Simulation summary

crystal; system; theory; remark; core-level Al 2p3/2 binding-energy shift (relative to the substrate's own line) [eV]; initial-state part of the Al 2p3/2 shift (relative to the substrate's own line) [eV]; final-state (screening) part of the Al 2p3/2 shift (relative to the substrate's own line) [eV]
bare α-Al2O3(0001); "surface Al atom (bonded to 3 O, and to N of the adsorbate; 0.4 Å above the adsorbate-free surface's top heavy atom) beside intact adsorbed trisilylamine, coverage 0.73 per nm²"; r2SCAN ΔSCF on r2SCAN+rVV10 geometries; "its lab check passed, but had no case like this; at best metastable, as a reacted form is lower"; -0.01; -0.23; 0.22